{"compound": "rhombohedral MgAl2SiO6", "space_group": "R3", "method": "PBEsol", "volume [Å³ per atom]": 9}
{"compound": "monoclinic Pt3SSe3Te2", "space_group": "Cm", "method": "HSE06", "density of states within about 0.2 eV of the Fermi level [states/eV per atom]": 0.116}